| Crystal | Case | Theory | μ [D] |
|---|---|---|---|
| gaseous Hdmap | Hdmap: 1-dimethylamino-2-propanol, dmap: 1-dimethylamino-2-propoxide | ωB97X-D3(BJ) | 2.67 |